First-principles data

monoclinic Mg$_{4}$Mo$_{2}$O$_{9}$ in C2/c, no. 15
functional: r2SCAN+U and HSE06
frequency of the strongest IR mode: 591 1/cm
intensity of the strongest infrared line: 1736 km/mol
ΣI_IR: 13484 km/mol
maximum polar-mode LO frequency ω$_{LO}$: 843 1/cm

monoclinic sodium indium tungstate in P2/c, no. 13, calculated at 300 K
functional: r2SCAN meta-GGA
a-axis phonon thermal conductivity κ$_{ph}$: 1.8 W/m-K
b-axis lattice thermal conductivity: 2.7 W/m-K
LTC along the c-axis: 5.5 W/m-K

cubic TiSnF$_{6}$ in Fm$\bar{3}$m, no. 225
functional: r2SCAN meta-GGA
remark: has imaginary modes
high-frequency dielectric constant ε$_{∞}$: 2.66
refractive index: 1.63
birefringence: 0.000
normal-incidence reflectance below the band gap: 0.058
high-frequency polarizability α$_{∞}$: 13.2 Å³ per formula unit
maximum polar-mode LO frequency ω$_{LO}$: 662 1/cm

AuV2O6 in P-1
functional: r2SCAN+U
mean Au on-site force constant: 259 N/m
mean V on-site force constant: 609 N/m
mean O on-site force constant: 233 N/m